First-principles data

We ran DFT-PBEsol on H/Si(111) at +2% strain (remark: counted from the hydrogen-terminated face) and found that its additional surface stress is 0.000 N/m.
We ran DFT-r2SCAN on Li4Ti5O12 [C2/c] and found that its clamped-ion permittivity ε_∞ computed with the r2SCAN functional is 4.50.
We ran DFT-r2SCAN on a neutral zinc vacancy (V_Zn) in ZnS3 [P-421m, No. 113] and found that its change in total supercell magnetisation on introducing a vacancy is 1.95 Bohr magnetons.
When Ce:{Ca8Lu4}[Hf8](Al12)O48 is calculated with VASP (LDA), the unit-cell parameter of the host is 12.242 Å, the emission energy is 2.878 eV and the vibrational broadening at room temperature is 200 meV.